Calculated properties

RuPt2 [Immm] by DFT (PBE) -> formation enthalpy 0.03 eV per atom
HfNbO₄ [I4̄m2, No. 119] by DFT (PBEsol) -> formation enthalpy -3.06 eV per atom
BePbSSe [Pmm2, No. 25] by DFT (PBEsol) -> formation enthalpy -0.36 eV per atom
FeLaO₂S [P4/mmm, No. 123] by PW91 (remark: doubtful: it includes the strain energy of another functional's geometry) -> formation enthalpy -1.76 eV per atom
GeO₈SiZn₄ [P3m1, No. 156] by SevenNet-0 (machine-learned potential) -> formation enthalpy -1.71 eV per atom
AlGa₅N₅Sb [Cm, No. 8] by SevenNet-l3i5 (machine-learned potential) -> formation enthalpy -0.24 eV per atom
NbO₆Pb₂Sn [P4/mmm, No. 123] by LAK (remark: doubtful: it includes the strain energy of another functional's geometry) -> formation enthalpy -1.91 eV per atom
GeO₄Te [Cmmm, No. 65] by TPSS (remark: doubtful: it includes the strain energy of another functional's geometry) -> formation enthalpy -1.14 eV per atom
Ge₂HfTi [Pmn2₁, No. 31] by DFT (r2SCAN) (remark: doubtful: it includes the strain energy of another functional's geometry) -> formation enthalpy -0.64 eV per atom
AlB2N3 [P63/mcm] by r2SCAN+rVV10 (remark: doubtful: it includes the strain energy of another functional's geometry) -> formation enthalpy -1.21 eV per atom
AsGaIn₃Sb₃ [Amm2, No. 38] by DFT (PBEsol) -> formation enthalpy -0.11 eV per atom
Au3Bi [Pmmn] by DFT (PBEsol) -> formation enthalpy 0.00 eV per atom
K2ZnO2 [Immm] by SCAN -> formation enthalpy -1.33 eV per atom
AsSbTe₅Ti₂ [P3m1, No. 156] by DFT (PBE) (remark: doubtful: it includes the strain energy of another functional's geometry) -> formation enthalpy -0.21 eV per atom
K₄O₆SbTa [P3, No. 143] by DFT (PBE) -> formation enthalpy -1.85 eV per atom
AsGa₄P₂Sb [I4̄, No. 82] by DFT (PBEsol) -> formation enthalpy -0.28 eV per atom